Simulation summary

Q: What does r2SCAN meta-GGA give for a neutral Hg<sub>Li</sub> center in lithium mercury bromide Li<sub>2</sub>HgBr<sub>4</sub> [I-42m] (35-atom cell, from the pure elements)?
A: The formation energy is 3.62 eV.

Q: What does HSE06 hybrid DFT give for Ti<sub>2</sub>Pd<sub>2</sub>Ag intermetallic [P4/mbm]?
A: The calculated band gap is 0.00 eV.

Q: What does v2-sregTM give for a neutral V<sub>Ru</sub> center in La<sub>5</sub>Ru<sub>2</sub>Au intermetallic [Fmmm] (32-atom cell)?
A: The density of states within about 0.4 eV of the Fermi level is 1.042 states/eV per atom.

Q: What does HSE06 hybrid DFT give for a (010)-oriented surface of potassium lithium copper chloride KLiCu<sub>2</sub>Cl<sub>4</sub> [I222] (11.0 Å film)?
A: The surface energy is 0.06 J/m2.

Task: estimate the HISS result for a (110)-oriented surface of gadolinium rhodium silicide GdRhSi [Pnma] (7.3 Å film) (remark: doubtful: it includes the strain energy of another functional's geometry).
Answer: surface energy 1.82 J/m2

Q: What does rMS-RPBEl give for the iron aluminum silicide Fe<sub>2</sub>Al<sub>3</sub>Si [Fd-3m]?
A: The density of states within about 0.4 eV of the Fermi level is 0.540 states/eV per atom.

Task: estimate the HSE06+D3(BJ) result for S substituting for Se (site 2 of 2) in 4Hb-TaSe2 [P63/mmc] (1 in 32) (remark: doubtful: the cells may differ in a second way, such as a distortion that only some of them made, so their differences needn't come from the stated change).
Answer: substitution energy -0.80 eV

Task: estimate the HSE06 hybrid DFT result for ordered NbW<sub>0.5</sub>Mo<sub>0.5</sub> [P4/mmm].
Answer: density of states within about 0.4 eV of the Fermi level 0.590 states/eV per atom

Q: What does DFT (PBEsol) give for MnCo<sub>2</sub>PdNi<sub>4</sub> intermetallic [P-4m2]?
A: The lattice constant a is 3.542 Å, the lattice constant c is 7.121 Å, the density is 9.554 g/cm³, the mean distance to the nearest neighbour is 2.485 Å and the mean distance from Pd to its 12 nearest neighbours is 2.529 Å.

Task: estimate the HISS result for a neutral Nb vacancy in Ti2NbGe2 [P4/mbm] (40-atom cell).
Answer: density of states within about 0.4 eV of the Fermi level 0.402 states/eV per atom

Task: estimate the BEEF-vdW result for a Mn<sub>Hg</sub> center in beta-mercury sulfide [F-43m] (1 in 16).
Answer: substitution energy -1.34 eV

Q: What does HISS give for the (010) surface of Sc2SbBi [Pbcm] (10.8 Å film) (remark: doubtful: it includes the strain energy of another functional's geometry)?
A: The surface energy is 0.91 J/m2.

Q: What does r2SCAN meta-GGA give for InAl2NP2 [Imm2]?
A: The lattice constant a is 3.773 Å, the lattice constant b is 11.07 Å and the lattice constant c is 5.257 Å.

Task: estimate the HSE06 hybrid DFT result for a (11-20)-oriented surface of Ba<sub>4</sub>IrCuZn<sub>2</sub> intermetallic [P-6m2] (8.9 Å film).
Answer: work function 2.49 eV

Task: estimate the HSE06 hybrid DFT result for a neutral V<sub>Mo</sub> center (site 2 of 4) in Mo<sub>7</sub>Ag intermetallic [C2/m] (32-atom cell).
Answer: density of states within about 0.4 eV of the Fermi level 0.550 states/eV per atom

Q: What does HSE06 hybrid DFT give for a neutral V<sub>Se</sub> center (3-fold site) in lanthanum rhodium selenide LaRh<sub>6</sub>Se<sub>8</sub> [R-3] (30-atom cell)?
A: The density of states within about 0.4 eV of the Fermi level is 0.294 states/eV per atom.

Q: What does HSE12s give for TiAl3-type Pd<sub>3</sub>V?
A: The density of states within about 0.4 eV of the Fermi level is 0.511 states/eV per atom, the spin polarisation near the Fermi level is 20.97 % and the largest spin moment on one atom is 2.424 μB.

Q: What does HSE06 hybrid DFT give for a Co<sub>Au</sub> center in body-centered cubic gold (6.25% Co)?
A: The density of states within about 0.4 eV of the Fermi level is 0.259 states/eV per atom, the spin polarisation near the Fermi level is -3.83 %, the net spin moment of the cell is 2.236 μB and the largest spin moment on one atom is 2.130 μB.

Task: estimate the r2SCAN meta-GGA result for a neutral Si<sub>Pd</sub> center (next to 4 Ge, 4 Ni, 4 Pd and 1 Si) in GeNi<sub>2</sub>Pd<sub>2</sub>Si [P4mm] (24-atom cell, from the pure elements).
Answer: formation energy 2.82 eV

Task: estimate the r2SCAN-L result for Co5Se8 [F-43m] (remark: doubtful: it includes the strain energy of another functional's geometry).
Answer: formation energy -0.33 eV/atom

Task: estimate the PET-OMat-S (machine-learned potential) result for a neutral Te<sub>i</sub> center in Cd<sub>5</sub>HgSe<sub>4</sub>Te<sub>2</sub> [Cm] (36-atom cell, from the pure elements).
Answer: formation energy 1.63 eV

Task: estimate the HISS result for a (110)-oriented surface of Ir<sub>3</sub>PtAl<sub>4</sub> intermetallic [P4/mmm] (6.2 Å film).
Answer: density of states within about 0.2 eV of the Fermi level 0.414 states/eV per atom

Q: What does r2SCAN meta-GGA give for a neutral V<sub>Pt</sub> center in Fe<sub>2</sub>PtPdNi<sub>4</sub> intermetallic [P4/mmm] (32-atom cell, from the pure elements)?
A: The formation energy is 2.59 eV.

Task: estimate the PBEsol+SOC result for FePt<sub>5</sub>Zn<sub>4</sub> intermetallic [P4/mmm].
Answer: magnetic moment 0.35 μB/atom